the gas-phase dissociative ionization e⁻ + Rh(MeCp)(CO) → Rh(MeCp)⁺ + CO + 2 e⁻ was studied in B2GP-PLYP-D3(BJ)//ωB97X-D3(BJ) (remark: not checked against measurements; a ground state's spin is unsure), where its thermochemical threshold at 0 K equals 8.58 eV.
Within rev-vdW-DF2, an R-type MoSe2 homobilayer with AbA BcB stacking (under +4% biaxial strain, stacking listed bottom to top, anions in uppercase) (remark: not checked against measurements) is found to have a Δφ (electrostatic potential in vacuum, above minus below) of -68.5 mV, an interlayer shear mode (SM) frequency for rigid layers of 18.8 1/cm, an interlayer breathing mode of rigid layers of 30.8 1/cm, an energy difference between the two topmost valence bands at K of 75 meV and an atom-averaged electrostatic potential of the upper layer minus that of the lower layer of -66.7 mV.
ZrO2 (polar orthorhombic, No. 29) doped with Y and Ta on 6.25% and 6.25% of the cation sites respectively ((001)-oriented film at +2% epitaxial strain, biaxial, one Zr28Y2Ta2O64 special quasirandom structure, uniform switching in which polar layers become spacers and vice versa) was studied in r2SCAN+rVV10 (remark: this method missed its lab check; the path passes a structure below both polar states; real films switch at far lower fields), where its ideal coercive field from the steepest point of the switching energy profile, forward equals 20.4 MV/cm and its backward intrinsic coercive field (maximum-slope estimate from the switching path) equals 25.3 MV/cm.
Within r2SCAN+rVV10//rev-vdW-DF2, O-precovered Ru(0001) (11.8 × 10¹⁴ O cm⁻²): N2* → 2 N* (slab area 1.02 × 10⁻¹⁴ cm² per cell) (remark: not checked against measurements) is found to have a reaction energy for separately adsorbed reactants and products of 0.99 eV.
oxygen vacancy in amorphous indium–gallium–zinc oxide (In:Ga:Zn atomic ratio 1:4:1) (174-atom cell, configuration 1) was studied in DD-PBE0 + transition-state theory with r2SCAN prefactors (remark: a learned potential made the glass; not checked against measurements; corrected for the glass's own relaxation; a lower path may be missing), where its log D (base 10, D in cm²/s) at 100 °C with EF pinned at the CBM and trapping in the 0 charge state equals -36.9, its log D (base 10, D in cm²/s) at 200 °C with EF pinned at the CBM and trapping in the 0 charge state equals -29.6, its log D (base 10, D in cm²/s) at 300 °C with EF pinned at the CBM and trapping in the 0 charge state equals -24.8 and its log D (base 10, D in cm²/s) at 400 °C with EF pinned at the CBM and trapping in the 0 charge state equals -21.5.
Within CCSD(T)//PBE0-D3(BJ), the gas-phase reaction GeMe3(GeH3) → GeMe3 + GeH3 is found to have a bond dissociation energy at 298 K (as an enthalpy) of 301.5 kJ mol⁻¹.
the gas-phase dissociative electron attachment e⁻ + SbH2(SMe) → SbH(SMe)⁻ + H was studied in ωB97M-V//ωB97X-D3(BJ) (remark: not checked against measurements), where its thermochemical threshold at 0 K equals 1.16 eV.
Within PBE0-D3(BJ)//ωB97X-D3(BJ), the gas-phase dissociative ionization e⁻ + BF(OH2) → BF⁺ + H2O + 2 e⁻ (remark: not checked against measurements; the neutral has a lower form) is found to have a thermochemical threshold at 0 K of 10.91 eV.